{"formula": "NaTlTe2", "sg": "#119", "xc": "PBE+SOC", "remark": "doubtful: it includes the strain energy of another functional's geometry", "enthalpy of formation [eV atom⁻¹]": -0.29}
{"formula": "Fe2BiCl", "case": "nanosheet", "xc": "GGA-PBEsol", "net magnetic moment μ [μB per atom]": 1.28}